DFT results

RhPt$_6$Zn (P4/mmm) by r2SCAN -> interband ε$_2$ at 0.5 eV 101, interband ε$_2$ at 0.75 eV 66, interband ε$_2$ at 1 eV 55, interband ε$_2$ at 1.25 eV 55, interband ε$_2$ at 1.5 eV 45, interband ε$_2$ at 2 eV 26